Calculated properties

Task: estimate the HSE06 result for tetragonal ordered Mg₀.₅Hg₀.₅Te (P4̄m2).
Answer: theoretical direct band gap 1.41 eV